Calculated properties

DFT (r2SCAN) predicts that Ni substituting for Mn in Rh2MnTi (P4/mmm) (1 in 8) has an a-axis length of 3.092 Å, a lattice parameter c of 6.000 Å, a mean dopant-site bond length (CN = 14) of 2.822 Å and a lattice volume change on a per-atom basis of -0.861 %.
DFT (PBEsol) gives P substituting for Ge in GeBiTe3 (P-1) (1 in 6) an a-axis length of 4.230 Å, a b of 6.078 Å, a lattice parameter c of 11.94 Å, a mean dopant-site bond length (CN = 6) of 2.878 Å and a lattice volume change on a per-atom basis of 0.160 %.
DFT (PBEsol) predicts that full-Heusler PbPd2Dy has a magnetic moment of 1.18 μB/atom.
hybrid DFT (HSE06) predicts that a neutral Ta-on-Mo antisite in MoNb6TaC4 (P3m1) (48-atom cell, from the pure elements) (remark: doubtful: it includes the strain energy of another functional's geometry) has an E_f of -0.88 eV.
GLLB-SC predicts that a sheet of Zr3S5Te (P31m) (2 layers) has a computed smallest direct gap of 2.056 eV.
DD-r2SCANH predicts that a neutral Pb-on-Se antisite (site 4 of 4) in MgPb2Se3 (P-3m1) (48-atom cell) (remark: doubtful: the moment doesn't fit the electron count, so bands are partly filled on this k-mesh) has a total spin magnetic moment of the cell of 2.5 μB and a maximum spin magnetic moment on a single atom of 0.706 μB.
OFR2 gives Rh2SrAs2(101) surface (I4/mmm) (19.1 Å film) an average DOS within approximately ±0.2 eV of the Fermi level of 0.525 states/eV per atom.
DFT-LDA predicts that the (010) surface of AgZnGaS3 (Cm) (5.7 Å film) (remark: doubtful: it includes the strain energy of another functional's geometry) has a surface energy of 0.58 J m-2.
hybrid DFT (HSE06) gives N substituting for C (next to 6 Zr) in Zr3YC2S2 (P3m1) (1 in 8) an average DOS within approximately ±0.4 eV of the Fermi level of 0.249 states/eV per atom.
sX-LDA gives a sheet of ZrIn2Se3 (P2_1/m) (1 layer) a computed E_gap of 0.39 eV.
r2SCAN+SOC predicts that a neutral Nb vacancy (site 3 of 3) in TaNb2C3 (C2/m) (36-atom cell) has an average DOS within approximately ±0.4 eV of the Fermi level of 0.281 states/eV per atom.
DFT (r2SCAN) predicts that a neutral Te-site vacancy (next to 2 Rh, 1 Ru and 1 Te) in RhRuTe4 (P2_1/c) (24-atom cell, from the pure elements) has an E_f of 1.98 eV.
DFT (r2SCAN) predicts that a neutral Te-site vacancy (site 2 of 2) in Y6Si2SbTe3 (P-1) (36-atom cell) has a mean outward relaxation of the nearest neighbours around the defect of 0.005 Å and a maximum change in position of a host atom of 0.038 Å.
hybrid DFT (HSE06) gives weberite (AlMgNa2F7) a computed largest energy gap near the Fermi level of 9.080 eV and a computed HOMO-LUMO gap of 9.080 eV.
DFT (r2SCAN) predicts that AlRuCaBaO6 (F-43m) (remark: not the ground state) has a polycrystalline shear modulus in the Voigt-Reuss-Hill approximation of 108.7 GPa, a modulus of elasticity (Hill average) of 272.2 GPa, a maximum spin magnetic moment on a single atom of 1.695 μB, a Poisson's ratio (Voigt–Reuss–Hill average) of 0.252, a polycrystalline longitudinal sound velocity of 7.565 km s⁻¹ and a polycrystalline transverse sound velocity of 4.354 km s⁻¹.
RPA@r2SCAN predicts that ZnBa2SeO6 (Fm-3m) has an E_f of -2.00 eV atom⁻¹.
r2SCAN+rVV10 gives S substituting for P in RbKAuP (Ama2) (1 in 8) a computed largest energy gap near the Fermi level of 1.016 eV and a computed HOMO-LUMO gap of 0.000 eV.
PBEsol+DMFT predicts that Al3Fe4Ta(110) surface (P4/mmm) (6.2 Å film) has a computed E_gap of 0.00 eV.
DFT (r2SCAN) gives a neutral Rh-site vacancy in Al3Rh4Ti (P4/mmm) (32-atom cell, from the pure elements) an E_f of 1.79 eV.
HSEsol gives AgNi2VS4 (P-42m) a maximum spin magnetic moment on a single atom of 0.928 μB.
hybrid DFT (HSE06) predicts that MoW8Nb2 (C2/m) has a computed E_gap of 0.00 eV.
DFT (PBEsol) gives AcHO2 (P21/m) an atomic volume of 14.5 Å3/atom.
r2SCAN+SOC predicts that Al2Ti (C2/m) has an average DOS within approximately ±0.4 eV of the Fermi level of 0.439 states/eV per atom.
PET-MAD-S 1.6+D3(BJ) (machine-learned potential) gives CuInSnTeSe3 (P1) a polycrystalline transverse sound velocity of 1.774 km s⁻¹ and a Debye temperature from elastic constants of 194.6 K.